Calculated properties

In substituting on the Cu site at the (211) twin interface in the θ phase CuAl2, substituting for Cu 2.8 Å from the boundary plane, one solute atom per 0.74 nm² by r2SCAN meta-GGA (remark: not checked against measurements; a lower, rearranged form isn't counted) => segregation energy from a substitutional site in bulk CuAl2 (negative if bound) 0.29 eV
Si substituting for Al at the coincidence interface of Al-terminated θ-CuAl2(001) with N-terminated WC-type TaN(0001), one solute atom per 1.08 nm², matched at 3:15 surface cells, rotated by 15°, TaN strained by 0.1% and -3.7% by RPBE (remark: not checked against measurements; an idealized interface, with no sites tried inside the TaN) => segregation energy from a substitutional site in bulk CuAl2 (negative if bound) (most stable site) -0.32 eV
Sn substituting for Cu at the Al-terminated θ-CuAl2(001)/bilayer graphene coincidence interface, one solute atom per 1.08 nm², matched at 3:20 surface cells, rotated by 15°, graphene strained by 3.5% and -0.4% by RPBE+D4 (remark: not checked against measurements; an idealized interface, with no sites tried inside the graphene; its dispersion energy is unsure; its electronic state is unsure) => segregation energy from a substitutional site in bulk CuAl2 (negative if bound) (most stable site) -1.26 eV